DFT results

La4Mn2As5 (P-3m1) was studied in r2SCAN + SOC, where its magnetic anisotropy constant equals -0.23 MJ/m³ and its magnetic anisotropy energy equals -0.21 meV per magnetic atom. KMnCrSe3 (P21/m) was studied in DFT (r2SCAN), where its mean Bader basin volume (K) equals 22.0 Å³, its mean Bader basin volume (Mn) equals 13.2 Å³, its mean Bader basin volume (Cr) equals 11.2 Å³ and its mean Bader basin volume (Se) equals 33.1 Å³. Within DFT (r2SCAN), Pt2In2O7 (Fd-3m) is found to have an electrons per atom (filled shells, Pt 5d) of 7.6, a band centre from the valence band top (filled shells, Pt 5d) of -3.39 eV, an electrons per atom (filled shells, In 5s) of 0.6, a band centre from the valence band top (filled shells, In 5s) of -4.98 eV, an electrons per atom (filled shells, In 5p) of 0.7 and a band centre from the valence band top (filled shells, In 5p) of -3.63 eV. Within r2SCAN+rVV10, C14H14MoO6 (P-1) is found to have an electron effective mass of 22.00 m_e. LaNiPdGe2 (I-4m2) was studied in DFT (r2SCAN), where its formation energy equals -0.76 eV/atom. Ba3PdP4 (Immm) was studied in r2SCAN+rVV10, where its wavelength (dip in reflectance) equals 500 nm and its reflectance (dip in reflectance) equals 30 %. Pr2B5 (C2/c) was studied in DFT (r2SCAN), where its mean Bader basin volume (Pr) equals 22.3 Å³ and its mean Bader basin volume (B) equals 10.6 Å³. Within DFT (r2SCAN), LaYSc (P4/nmm) is found to have an electrons per atom (filled shells, Sc 3d) of 1.8 and a band centre from the Fermi level (filled shells, Sc 3d) of -0.87 eV. Within DFT (r2SCAN), Ti3NiRh2GaAl2 (Amm2) is found to have a formation energy of -0.76 eV/atom. ZrPd5Au6 (Immm) was studied in DFT (r2SCAN), where its mean Bader basin volume (Zr) equals 12.2 Å³, its mean Bader basin volume (Pd) equals 15.7 Å³ and its mean Bader basin volume (Au) equals 18.0 Å³. Within DFT (r2SCAN), LaNiIr2Al4 (R-3m) is found to have an elastic constant (C11) of 255 GPa, an elastic constant (C12) of 97.0 GPa, an elastic constant (C13) of 63.4 GPa, an elastic constant (C33) of 161 GPa, an elastic constant (C44) of 59.7 GPa and an elastic constant (C14) of -26.4 GPa. Within DFT (r2SCAN), AuZn (I41/amd) is found to have a computed band gap with spin-orbit coupling of 0.00 eV. As measured, AuZn (CsCl type, Pm-3m) has a band gap of 0 eV (a metal, no gap). Within DFT (r2SCAN), Y3Cu4Ge2Si2 (Immm) is found to have a unscreened plasma energy of free electrons of 3.12 eV, a least unscreened plasma energy over polarisations of 2.50 eV, a lowest plasmon of 15.48 eV, a sunlight absorbed by an opaque piece of 51 %, a daylight through a 10 nm film of 25 % and a width of hyperbolic range of 0.00 eV. Within r2SCAN+rVV10, Ba5AuBi2O (P4/mmm) is found to have an electrons per atom (filled shells, Ba 5p) of 5.9, a band centre from the Fermi level (filled shells, Ba 5p) of -14.30 eV, an electrons per atom (filled shells, Au 5d) of 9.9, a band centre from the Fermi level (filled shells, Au 5d) of -4.66 eV, an electrons per atom (filled shells, Bi 6s) of 1.8 and a band centre from the Fermi level (filled shells, Bi 6s) of -10.20 eV. AcPtGeO6 (P312) was studied in DFT (r2SCAN), where its electrons per atom (filled shells, Ge 4s) equals 0.6, its band centre from the Fermi level (filled shells, Ge 4s) equals -7.52 eV, its electrons per atom (filled shells, Ge 4p) equals 0.9, its band centre from the Fermi level (filled shells, Ge 4p) equals -4.90 eV, its electrons per atom (filled shells, O 2p) equals 4.8 and its band centre from the Fermi level (filled shells, O 2p) equals -3.13 eV. Within DFT (r2SCAN), FrPbF5 (Imma) is found to have a volume of 22.7 Å³/atom. Within r2SCAN+rVV10, Ag2BiSnTe4 (P2/m) is found to have a bulk modulus of 58 GPa. Within hybrid DFT (HSE06), Ba4MnGa2S6F4 (Cmce) is found to have a computed least direct gap of 3.91 eV. Within DFT (r2SCAN), Ca5TiSn4(BO3)10 (P-1) is found to have an electrons per atom (filled shells, Ti 3d) of 1.9, a band centre from the valence band top (filled shells, Ti 3d) of -3.28 eV, an electrons per atom (filled shells, Sn 5s) of 0.6, a band centre from the valence band top (filled shells, Sn 5s) of -7.10 eV, an electrons per atom (filled shells, Sn 5p) of 0.9 and a band centre from the valence band top (filled shells, Sn 5p) of -4.62 eV. Ta2NbPd8 (C2/m) was studied in DFT (r2SCAN), where its formation energy equals -0.40 eV/atom. WMo5 (Cmmm) was studied in DFT (r2SCAN), where its plasma frequency equals 7.76 eV, its rms Fermi velocity equals 8.30 ×10⁵ m/s, its resistivity times mean free path equals 7.22 ×10⁻¹⁶ Ω m², its lowest plasma frequency equals 7.58 eV, its highest plasma frequency equals 7.91 eV and its resistivity times mean free path along best axis equals 6.88 ×10⁻¹⁶ Ω m². Within r2SCAN shifted to the HSE06 gap, high-pressure orthorhombic FeP4 is found to have a refractive index at 589 nm (along a) of 4.52, a refractive index at 589 nm (along b) of 4.17 and a refractive index at 589 nm (along c) of 4.39. CuAu4Si (P4/mmm) was studied in DFT (r2SCAN), where its permittivity at 633 nm (ε1) equals -16 and its permittivity at 633 nm (ε2) equals 8.5. Na3PaPu2Se6 (C2/m) was studied in r2SCAN+rVV10, where its nearest neighbours (Pa–Se) equals 2.88 Å, its nearest neighbours (Pu–Se) equals 2.95 Å and its nearest neighbours (Na–Se) equals 3.00 Å.